{"formula": "NbMoSSe3", "sg": "P3m1", "case": "As substitutional on S (next to 3 Nb), substitution level 1/6", "xc": "r²SCAN+D3(BJ)", "a-axis length [angstrom]": 3.351, "c [angstrom]": 25.55, "average of the 3 shortest interatomic distances from the doping site [angstrom]": 2.549, "relative change in volume per atom [%]": 0.568}
{"formula": "NbW3Te8", "sg": "Pm", "case": "In substitutional on Nb, substitution level 1/4", "xc": "r²SCAN+rVV10", "density of states within about 0.4 eV of the Fermi energy [states/eV per atom]": 0.326}